First-principles data

## AlBr2I (space group P63/mmc)
PET-OMat-S (machine-learned potential) results
formation energy: -0.52 eV per atom

## W4RhAl5 (space group P4/m)
LDA results
calculated band gap: 0.00 eV

## Ga6PAs4Sb (space group Pmm2)
MN12-SX results
calculated band gap: 1.03 eV

## Na2AsPS4 (space group P1)
r²SCAN+D3(BJ) results
remark: doubtful: it includes the strain energy of another functional's geometry
formation energy: -0.79 eV per atom